Simulation summary

Task: estimate the r2SCAN result for ordered In₀.₅Al₀.₅N [P3m1, No. 156].
Answer: lowest optical-branch frequency at the BZ center (negative for an imaginary mode) 151.5 cm⁻¹, lattice thermal conductivity at 300 K, averaged over x, y and z 90.33 W m-1 K-1, 300 K lattice thermal conductivity (LTC) transverse to the c axis 97.17 W m-1 K-1 and directionally averaged lattice thermal conductivity at 300 K without isotope scattering 91.31 W m-1 K-1

Q: What does HSE06 give for lonsdaleite silicon (+1% biaxial strain in the (11-20) plane)?
A: The theoretical smallest valence-to-conduction band gap at the same k-point is 1.635 eV, the E(ε) − E(0) is 2.839 meV atom⁻¹ and the average in-plane stress (tensile positive) is 2.236 GPa.
When unstrained Si (diamond, Fd-3m) is measured, the smallest direct gap is 3.4 eV (approximate).